Simulation summary

Formula & Space group & System & Theory & Remark & Result \\
\hline
Mg$_2$LaZn$_2$Sn$_2$ & - & thin film exposing the (11-20) face, about 9 Å thick, orientation given in the ordered crystal's axes, with lithium in place of the outermost magnesium & r2SCAN & - & density of states within about 0.2 eV of the Fermi level 0.249 states/eV per atom \\
Ti$_2$Ru$_3$Al & P4/mmm, #123 & (101) surface, 8.6 Å thick layer & N12 & - & calculated band gap 0.00 eV \\
TiPdNiAl & F-43m, #216 & (110) surface, 8.5 Å thick layer & HSE06 & doubtful: it includes the strain energy of another functional's geometry & surface energy 1.69 J/m2 \\
PdCoSb$_4$ & P2$_1$/c, #14 & - & PBEsol & - & calculated band gap 0.00 eV \\